r2SCAN on r2SCAN+rVV10 geometries run on (-111)-oriented monoclinic HfO2 after surface hydroxylation (2.3 × 10¹⁴ terminal and 2.3 × 10¹⁴ bridging OH groups/cm²), Hf atom (in ClHHfO; bonded to O and Cl, and to 2 O of the surface) of the adsorbed product of the step (O)2HfCl2* + H2O → (O)2HfCl(OH)* + HCl (earlier: HfCl4 binds at O-H and loses Cl as HCl, then the grafted group loses Cl as HCl to another O-H), 0.76 nm⁻² coverage (remark: the product may have lower forms) finished: initial-state Bader charge of Hf (no core hole) = 2.47 e, final-state Bader charge of Hf, including the core-hole charge = 2.59 e, change in adsorbate Bader electron population from the ground state to the core-hole state (overestimates electron transfer) = 0.55